DFT results

* In31MoSe40S8 in P1: r²SCAN+rVV10 bulk modulus 43 GPa
* Hf3Ti3Ru8Sn2 in Pm-3m: r²SCAN+rVV10 bulk modulus 225 GPa
* cobalt monotelluride in No. 129: r²SCAN+rVV10 bulk modulus 31 GPa
* perovskite sodium uranate(V): r²SCAN bulk modulus 92 GPa
* Sr2Ag3Se4 in P-3m1: r²SCAN bulk modulus 46 GPa
* Mn9Ge in No. 83: r²SCAN bulk modulus 79 GPa
* W9Ru2PtC8 in P-6m2: r²SCAN bulk modulus 363 GPa
* RbHfON in No. 61: r²SCAN+rVV10 bulk modulus 51 GPa
* CsBa3(CN2)(N3)F4 in No. 67: r²SCAN+rVV10 bulk modulus 46 GPa
* Si18S35 in P1: r²SCAN+rVV10 bulk modulus 31 GPa
* YSiO3F in No. 190: r²SCAN bulk modulus 138 GPa
* Mg6ZnAlSbTe7 in Pma2: r²SCAN+rVV10 bulk modulus 42 GPa